First-principles data

| compound | symmetry | method | result |
|---|---|---|---|
| Ag2FeSnS4 | I-42m | r²SCAN | largest spin moment within a sphere 3.27 μB |
| Na3Li3Ti2F12 | P-1 | HSE | computed least direct gap 3.34 eV |